The reaction O-Pd(acac)* + N2H4 → O-Pd(NHNH2)* + Hacac (co-reactant's ligand exchange; following O-H* + Pd(acac)2 → O-Pd(acac)* + Hacac; the grafted Pd is bonded to one O and one OH of the surface) on α-cristobalite SiO2(101) with 4.9 single silanols per nm² (1.63 nm² cell) was studied in r²SCAN+rVV10 (remark: this method missed its lab check on barriers; a barrierless path may exist), where its activation energy from the adsorbed state equals 1.63 eV, its E_TS relative to the separated reactants equals -0.18 eV and its reverse barrier from the adsorbed products equals 0.01 eV.